{"compound": "dimerized Si(100) (2×1) with a single Cl chemisorbed on every dimer atom", "system": "one impact of a neutral 25 eV Ar atom, incident along the normal, aimed at a point 0.1 Å from the highest Si atom, on a line that passes 0.75 Å from Cl 1.9 Å above the top and 0.10 Å from Si at the top, slab at 0 K", "method": "PBEsol on r²SCAN geometries", "remark": "not checked against measurements; a longer run might end differently; one trajectory, not a mean; too near zero to tell its sign", "energy of the relaxed post-impact slab and all outgoing species at rest, relative to the initial slab plus the isolated projectile [eV]": -0.02}